## sapphire (Al<sub>2</sub>O<sub>3</sub>), pair made of N on the O site and Mg on the Al site, charge +1, spin 1/2, about C1 symmetry, nucleus: O with 1 N at 1.42 Å, 1 Mg at 1.95 Å and 2 Al at 1.97 to 2.15 Å, 1.42 Å from the atom with the most spin
r2SCAN on HSE06 geometries results
remark: in a test radical the isotropic part was over 25% off the all-electron value
isotropic ¹⁷O hyperfine coupling a: -18.1 MHz
axial ¹⁷O hyperfine coupling b (A∥ = a + 2b): -18.1 MHz

## transition state of the gas-phase protolysis Ni(CH2CHCH2)Cp + H2O2 → Ni(OOH)Cp + CH3CHCH2, on the triplet potential energy surface
ωB97X-D3(BJ) results
H-C distance (forming bond): 1.43 Å
H-C Mayer bond order (forming bond): 0.50

## conversion of Ir(acac)(CO)<sub>2</sub>* to co-adsorbed Ir(CO)<sub>2</sub>* and acac* on Ir(111) covered beforehand with 5.6 CO per nm², 1.61 nm² cell, acac: acetylacetonate
harmonic transition-state theory on RPBE//rev-vdW-DF2 results
remark: DFT didn't follow the whole path; may be too fast, as any rise to the separated fragments isn't counted; the reactant is unbound in this method, so this means little
log10 of the forward rate constant in s⁻¹ (200 °C): -6.2
log10 of the forward rate constant in s⁻¹ (300 °C): -2.8
log10 of the forward rate constant in s⁻¹ (400 °C): -0.4

## CH<sub>3</sub>CH(CH<sub>2</sub>)CH<sub>3</sub> elimination from surface Al(CH<sub>3</sub>CH(CH<sub>2</sub>)CH<sub>3</sub>)2 leaving Al(CH<sub>3</sub>CH(CH<sub>2</sub>)CH<sub>3</sub>)* and adsorbed CH<sub>3</sub>CH(CH<sub>2</sub>)CH<sub>3</sub> on Al-terminated Ni<sub>2</sub>Al<sub>3</sub>(10-11)
optB88-vdW//rev-vdW-DF2 results
remark: the same calculation in rev-vdW-DF2 missed its lab check; the saddle has no imaginary mode on a rigid slab
activation barrier from the adsorbed reactant: 0.11 eV

## Si0.5Ge0.5(100)-(2×1), with one H on each dimer atom, etch step (*Ge)(*Si)GeH2 + H(g) → (*Si)GeH3 + *Ge• (H• breaking the Ge-Ge back bond; once the site has reacted with 1 H2), at a site with one Ge that starts bonded to H at 1.53, H at 1.54, Si at 2.39 and Ge at 2.43 Å, whose 2.43 Å bond breaks, 1.22 nm² cell
r2SCAN+rVV10 results
remark: this method missed its lab check on barriers; for an etchant aimed at that atom, though a free one may go elsewhere; no saddle was found; one random arrangement of the alloy; semilocal DFT tends to lower or remove radicals' barriers
activation barrier (from the start of the path): 0.00 eV

## cubic RhAl (Pm-3m), vanadium on the Al site, element-rich limits at μ<sub>i</sub> = μ<sub>i</sub>(pure element) or where a vacancy formation energy reaches zero, other compounds neglected
PBEsol on r2SCAN geometries results
remark: not checked against measurements
solution energy (Rh-rich, V from bulk V): -0.17 eV
solution energy (Al-rich, V from bulk V): 1.77 eV

## orthorhombic ordered Mg<sub>0.5</sub>Zn<sub>0.5</sub>O (Pmc2<sub>1</sub>), N at an interstitial site, alloy with ordered site occupancies
hybrid DFT (HSE06) results
remark: a lower state may be missing; a further charge may be stable; this method missed its lab check
highest stable charge: 3 e
lowest stable charge: -1 e

## cubic Si (Fd-3m), substitutional Cu on the Si site at the 30° Shockley partial dislocation, Burgers vector 1/6⟨112⟩, line along ⟨110⟩, glide plane (111), core structure: glide set, with its core atoms paired along the line, one defect per 15.4 Å of line
DFT (r2SCAN) results
remark: this method missed its lab check
binding energy to the dislocation (positive if they attract, Fermi level 0.14 eV above the valence band): 1.22 eV
binding energy to the dislocation (positive if they attract, Fermi level 0.73 eV above the valence band): 1.32 eV

## amorphous Ga-Zn oxide (Ga:Zn = 1:2), O atom (of a hydroxyl; neighbours Ga at 1.94 Å (which has 3 O), Zn at 2.10 Å (4 O), Zn at 2.12 Å (4 O); H at 0.981 Å; 0.98 Å from the defect) at interstitial H (charge -1; as a hydroxyl; nearest metals Zn at 2.4 Å, Zn at 2.5 Å, Ga at 2.6 Å, Zn at 2.7 Å and Ga at 3.2 Å)
HSE06 on r2SCAN geometries results
remark: such values missed their lab check; a learned potential made the glass; the structure isn't a minimum in HSE06; metals trap two of the electrons, and in HSE06 such forms are almost never as stable as charge +1; includes a lasting rearrangement of the glass
quadrupole coupling C_Q of ¹⁷O: -5.78 MHz
field-gradient asymmetry η: 0.51

## AlN(0001) with adsorbed H, reaction InCH3(g) → InCH3* (adsorption of a growth species), H coverage of 3/4 monolayer, surface supercell of 1.00 nm²
rev-vdW-DF2//r2SCAN+rVV10 results
remark: not checked against measurements
adsorption energy (negative if bound): -2.38 eV

## gas-phase protonolysis TS for HfF<sub>4</sub> + CH<sub>3</sub>C(O)OH → Hf(CH<sub>3</sub>C(O)O)F<sub>3</sub> + HF, S = 0 pathway
ωB97X-D3(BJ) results
Hf-F distance (breaking bond): 2.26 Å
Hf-F Mayer bond order (breaking bond): 0.35
H-O distance (breaking bond): 1.40 Å
H-O Mayer bond order (breaking bond): 0.25
Hf-O distance (forming bond): 2.17 Å
Hf-O Mayer bond order (forming bond): 0.75

## amorphous In-Ga-O with In:Ga = 1:5, hydroxyl's O at an O vacancy holding two H (charge +2)
r2SCAN ΔSCF results
remark: a learned potential made the glass; without the cell's charged background, about 0.2 eV higher per unit of positive charge; some sites include a lasting rearrangement of the glass
core-level O 1s binding-energy shift (relative to its element's mean in the defect-free film, mean over 9 sites): 1.47 eV
core-level O 1s binding-energy shift (relative to its element's mean in the defect-free film, lowest of 9 sites): 0.77 eV
core-level O 1s binding-energy shift (relative to its element's mean in the defect-free film, highest of 9 sites): 2.06 eV

## amorphous Ga-Zn-O with Ga:Zn = 5:1, O atom (neighbours Ga at 1.85 Å (which has 4 O), Ga at 1.90 Å (4 O), Ga at 1.94 Å (3 O); 2.88 Å from the defect) at an O vacancy (charge 0; the missing O was bonded to 2 Ga and 1 Zn; nearest metals Ga at 1.6 Å, Ga at 1.7 Å, Zn at 2.6 Å, Ga at 3.0 Å and Ga at 3.3 Å)
LAK on r2SCAN geometries results
remark: such values missed their lab check; a learned potential made the glass
quadrupole coupling C_Q of ¹⁷O: 5.14 MHz
field-gradient asymmetry η: 0.46

## amorphous In-Zn-O with In:Zn = 2:1, O atom (bonded to 3 In at 2.14 to 2.18 Å), pristine, quenched model 7
DFT (r2SCAN) results
remark: such values missed their lab check; a learned potential made the glass
quadrupole coupling C_Q of ¹⁷O: 4.30 MHz
field-gradient asymmetry η: 0.83

## hydroxylated α-cristobalite SiO<sub>2</sub>(101) (single silanols, 4.9 OH/nm²), band of the O-C stretch of CH3 bonded to O (mixed with the Hf-O stretch of O bonded to C and Hf; the highest in wavenumber of 3 such; one mode per cell) at the reacting site before the step O-Hf(OMe)3* → O-HfH(OMe)2* + H2C=O (earlier: Hf(OMe)4 monomer binds at O-H and loses OMe as MeOH), slab model with a cell area of 1.6 nm²
DFT (PBEsol) results
mean length of the stretching bonds: 1.395 Å

## amorphous In-Ga-Zn oxide (In:Ga:Zn = 10:1:1), O atom (bonded to 4 In at 2.18 to 2.26 Å), defect-free, quenched sample 5
HSE06 on r2SCAN geometries results
remark: such values missed their lab check; a learned potential made the glass
quadrupole coupling C_Q of ¹⁷O: 3.04 MHz

## amorphous indium gallium zinc oxide with an atomic ratio of In:Ga:Zn = 1:1:2, In atom (neighbours O at 2.09, 2.12, 2.14, 2.16 and 2.37 Å; nearest metal Ga at 3.08 Å; 4.77 Å from the defect) at an O vacancy with one H 4.7 Å away (charge 0; as H on metal; the missing O was bonded to 1 In and 2 Zn; the metals nearest to the vacant site are In at 1.6 Å, Zn at 2.2 Å, Zn at 2.4 Å, Zn at 3.1 Å and Ga at 3.4 Å)
LAK on r2SCAN geometries results
remark: not checked against measurements; a learned potential made the glass; it may ionize in a larger cell; the isotropic part lacks core polarization; this form is never the stable one in HSE06
isotropic ¹¹⁵In hyperfine coupling: 265 MHz
principal ¹¹⁵In hyperfine value (smallest in size): 259 MHz
principal ¹¹⁵In hyperfine value (middle in size): 260 MHz
principal ¹¹⁵In hyperfine value (largest in size): 274 MHz

## cubic Y2O3 (Ia-3), Ge on Y's site, on the Y site with 6 O neighbours at a mean 2.28 Å, net spin 1 μB at charge 0 and 0 μB at charge -1
DD-r2SCAN results
remark: one charge is never the lowest (negative U); one vibration describes it poorly; such values missed their lab check
Huang Rhys factor (charge 0, from the geometry of charge -1): 28
effective phonon energy (charge 0, along the 0/-1 configuration coordinate): 51 meV
Huang Rhys factor (charge -1, from the geometry of charge 0): 61
effective phonon energy (charge -1, along the 0/-1 configuration coordinate): 25 meV
emission width at 0 K (electron capture at charge 0): 0.47 eV

## anatase TiO<sub>2</sub> (I4<sub>1</sub>/amd), pair made of Y on the Ti site and N on the O site, charge +1, spin 1/2, about Cs symmetry, nucleus: N with 1 O at 1.34 Å, 2 Ti at 1.98 to 2.13 Å and 1 Y at 2.42 Å, part of the defect and with the most spin
PBEsol on HSE06 geometries results
isotropic ¹⁴N hyperfine coupling a: 13.3 MHz
axial ¹⁴N hyperfine coupling b (A∥ = a + 2b): 31.0 MHz
net spin on the atom (in its Voronoi cell): 0.611 electrons

## β-Si<sub>3</sub>N<sub>4</sub>(0001) functionalized with NH<sub>2</sub> at 6.0/nm² and NH at 6.0/nm², band of the symmetric N-H stretch of weakly hydrogen-bonded NH2 bonded to Hf and Si (one mode per cell) at the reacting site after the step N-H* + HfCl4 → N-HfCl3* + HCl, slab model with a cell area of 1.5 nm²
r2SCAN+rVV10 results
remark: not checked against measurements; the product may have lower forms
infrared intensity (per cell, field normal to the surface): 0.0 km/mol

## indium-doped HfO<sub>2</sub>, monoclinic P21/c polymorph, 6.25% cation-site substitution, 1.56% of O sites vacant as compensation, epitaxial constraint: polar phase (111), biaxial strain -2%, orientation of lowest energy for this phase, 1 SQS, Hf<sub>30</sub>In<sub>2</sub>O<sub>63</sub>
DFT (LDA) results
remark: not checked against measurements; the monoclinic phase is strongly distorted
energy relative to the polar Pca21 film: 16.0 meV per formula unit

## layer of atomically adsorbed O on the Si-terminated ZrSi<sub>2</sub>(021) face, axes c < a < b, 9.8 O atoms/nm²
RPBE on rescaled rev-vdW-DF2 geometries results
remark: the same calculation in rev-vdW-DF2 missed its lab check on pure metals
mean adsorption energy per O atom (O taken from gaseous H2O minus H2, negative if exothermic): -0.93 eV

## monoclinic ZrO<sub>2</sub>, pair made of Hf on the Zr site and Cl on the O site, charge 0, spin 1/2, on the O site with 3 Zr at a mean 2.09 Å, about C1 symmetry, nucleus: Zr with 7 O at 2.06 to 2.30 Å, 3.3 Å from the atom with the most spin
PBEsol on HSE06 geometries results
remark: not checked against measurements
quadrupole coupling eQVzz/h of ⁹¹Zr: -19.7 MHz

## orthorhombic (Pca2_1) Hf<sub>0.5</sub>Zr<sub>0.5</sub>O<sub>2</sub>(001) ferroelectric capacitor with Mo(110) electrodes at zero bias, 8 cation layers thick, ordered alloy, bcc Mo strained to match the film, abrupt interfaces, single domain, polarization referenced to cubic fluorite
PBEsol with a finer k-mesh on r2SCAN+rVV10 geometries results
remark: the same calculation in r2SCAN+rVV10 missed its lab check; includes any change in the interface's bonding
change in the electron barrier on polarization switching (pointing away from the electrode minus toward it): 0.07 eV